r2SCAN meta-GGA run on amorphous InGaZnO₄ with a low mass density of 4.75 g cm⁻³, O atom (bonded to 2 In and 1 Ga at 1.88 to 2.20 Å), pristine, quenched model 2 (remark: such values missed their lab check; a learned potential made the glass) finished: C_Q (e²qQ/h) of ¹⁷O = 5.11 MHz, asymmetry η_Q of the quadrupole coupling tensor = 0.48
HSE06 on r2SCAN geometries run on amorphous InGaZnO_x (In/Ga/Zn molar ratio 1/3/2), O atom (bonded to 1 Ga and 3 Zn; 2.79 Å from the defect) at interstitial H (charge -1; as H on metal; nearest metals Ga at 1.6 Å, Ga at 2.4 Å, Zn at 2.4 Å, Ga at 2.8 Å and Zn at 2.9 Å) (remark: such values missed their lab check; a learned potential made the glass; usually not the lowest form at this charge; includes a lasting rearrangement of the glass) finished: C_Q (e²qQ/h) of ¹⁷O = -3.33 MHz
r2SCAN meta-GGA run on amorphous InGaZnO_x (In/Ga/Zn molar ratio 10/1/1), O atom (bonded to 3 In and 1 Ga; 2.65 Å from the defect) at an O vacancy (charge 0; the missing O was bonded to 3 In; nearest metals In at 1.3 Å, In at 1.9 Å, In at 2.5 Å, In at 3.6 Å and In at 3.6 Å) (remark: such values missed their lab check; a learned potential made the glass; includes a lasting rearrangement of the glass) finished: C_Q (e²qQ/h) of ¹⁷O = 2.56 MHz, asymmetry η_Q of the quadrupole coupling tensor = 0.35
HSE06 on r2SCAN geometries run on a-InGaO (In:Ga = 1:1), O atom (bonded to 1 In and 2 Ga; 2.78 Å from the defect) at an O vacancy holding one H (charge +1; as H on metal; the missing O was bonded to 1 In and 3 Ga; nearest metals Ga at 1.8 Å, In at 2.0 Å, Ga at 2.5 Å, Ga at 2.7 Å and Ga at 3.0 Å) (remark: such values missed their lab check; a learned potential made the glass; the sign means little, as η is near 1) finished: C_Q (e²qQ/h) of ¹⁷O = 5.42 MHz
HSE06 on r2SCAN geometries run on amorphous In-Ga-Zn oxide (In:Ga:Zn = 4:2:3), O atom (bonded to 3 In; to 4 In without the defect; 1.98 Å from the defect) at an O vacancy holding two H (charge +2; as one H on metal and a hydroxyl; the missing O was bonded to 3 In and 1 Zn; nearest metals In at 2.0 Å, Zn at 2.1 Å, In at 2.3 Å, In at 2.7 Å and Ga at 3.1 Å) (remark: such values missed their lab check; a learned potential made the glass) finished: C_Q (e²qQ/h) of ¹⁷O = -1.52 MHz
LAK on r2SCAN geometries run on a-InZnO (In:Zn = 2:1), O atom (bonded to 3 In; 3.32 Å from the defect) at an O vacancy holding one H (charge -1; as H on metal; the missing O was bonded to 3 In; nearest metals In at 2.0 Å, In at 2.0 Å, In at 2.2 Å, In at 3.3 Å and In at 3.8 Å) (remark: such values missed their lab check; a learned potential made the glass; the structure isn't a minimum in HSE06; it may ionize in a larger cell; metals trap two of the electrons, and in HSE06 such forms are almost never as stable as charge +1; includes a lasting rearrangement of the glass) finished: C_Q (e²qQ/h) of ¹⁷O = 4.57 MHz